Simulation summary

Crystal & System & Theory & Remark & Result \\
\hline
InGaZnO$_{4}$ in a low-density amorphous state at 5.53 g/cm³ & O atom (bonded to 1 In, 1 Ga and 1 Zn; 3.57 Å from the defect) at interstitial H (charge -1; as H on metal; nearest metals Zn at 1.7 Å, Zn at 1.7 Å, Ga at 3.3 Å, Zn at 3.5 Å and In at 3.7 Å) & r2SCAN meta-GGA & such values missed their lab check; a learned potential made the glass; usually not the lowest form at this charge & nuclear quadrupole coupling constant C_Q of ¹⁷O 5.52 MHz; asymmetry parameter η of the electric field gradient tensor 0.32 \\
the first transition state in the aqueous cleavage of the Si-O bond of Si(CH2Cl)(OH)2-OSiH3 (a cluster model of a low-k film or a silane's monolayer) by H3PO4 & 3 further explicit waters, etchant at 1 mol/L, associative path; at this point: Si-O forms & B3LYP-D4/C-PCM & - & Si–O distance to the leaving group 1.637 angstrom; imaginary frequency (absolute value) 105 cm^-1; length of the forming Si–O bond 2.176 angstrom; entering group–reaction centre–leaving group angle 81 ° \\
pristine (110) facet of W & ordered monolayer of the sulfonic acid C10H5F17O3S (R-SO3H → RSO3* + ½ H2, R = 1H,1H,2H,2H-perfluorodecyl) & rev-vdW-DF2 & not checked against measurements; a small difference, which magnifies errors & reaction energy ΔE$_{r}$ per molecule inserted into the monolayer (from 2.36 to 2.83 molecules/nm², negative if downhill) -3.1 eV; reaction energy ΔE$_{r}$ per molecule inserted into the monolayer (from 2.83 to 3.54 molecules/nm², negative if downhill) -3.1 eV \\
reaction TeHBr(g) + e⁻ → TeH⁺(g) + Br(g) + 2e⁻ & - & r2SCAN-D4//ωB97X-D3(BJ) & not checked against measurements & thermochemical threshold at 0 K 11.13 eV \\